DFT results

According to PBEsol on r2SCAN geometries, vacancy-mediated migration of Sc in hexagonal V2AlC (vanadium aluminium carbide) (space group P63/mmc) (on the Al sublattice, in a pair with one Al vacancy) (remark: the same calculation in r2SCAN missed its lab check; an upper bound) has an activation energy of diffusion at a fixed vacancy concentration of 0.88 eV.
At the DFT (r2SCAN) level, vacancy-mediated migration of Au in tetragonal TiTaN2 (space group I41/amd) (atomically ordered alloy, impurity substituting for nitrogen and paired with a vacant nitrogen site) (remark: this method missed its lab check) shows an activation energy of diffusion at a fixed vacancy concentration of 2.57 eV.
At the DFT (r2SCAN) level, vacancy-mediated migration of Ag in cubic NiSi2 (nickel disilicide) (space group Fm-3m) (begun from Ag on an Ni site and an Ni vacancy, lowest pair configuration with Ag relocated to an Si site) (remark: this method missed its lab check; an upper bound) shows an activation energy of diffusion at a fixed vacancy concentration of 2.62 eV.
According to DFT (r2SCAN), vacancy-mediated migration of vanadium in cubic Ni3Si (trinickel silicide) (space group Pm-3m) (on the Ni sublattice, in a pair with one Ni vacancy) (remark: this method missed its lab check; an upper bound) has an activation energy of diffusion at a fixed vacancy concentration of 0.98 eV.
At the PBEsol on r2SCAN geometries level, Cr migration by the vacancy mechanism in RhAl (space group Pm-3m) (on Al's site, paired with a vacancy of Al) (remark: the same calculation in r2SCAN missed its lab check) shows an activation energy of diffusion at a fixed vacancy concentration of 3.04 eV.
According to optB86b-vdW on r2SCAN geometries, vacancy-mediated migration of Cd in cubic Mo3Si (trimolybdenum silicide) (space group Pm-3n) (on the Mo sublattice, in a pair with one Mo vacancy) (remark: the same calculation in r2SCAN missed its lab check; an upper bound) has an activation energy of diffusion at a fixed vacancy concentration of 1.79 eV.
At the optB86b-vdW on r2SCAN geometries level, vacancy-mediated migration of In in hexagonal MoC (molybdenum monocarbide) (space group P-6m2) (on the C sublattice, in a pair with one C vacancy) (remark: the same calculation in r2SCAN missed its lab check; an upper bound) shows an activation energy of diffusion at a fixed vacancy concentration of 2.06 eV.
According to PBEsol on r2SCAN geometries, Ca migration by the vacancy mechanism in RuTi (space group Pm-3m) (on Ti's site, paired with a vacancy of Ti) (remark: the same calculation in r2SCAN missed its lab check; may not be converged with the cell's size; an upper bound) has an activation energy of diffusion at a fixed vacancy concentration of 2.71 eV.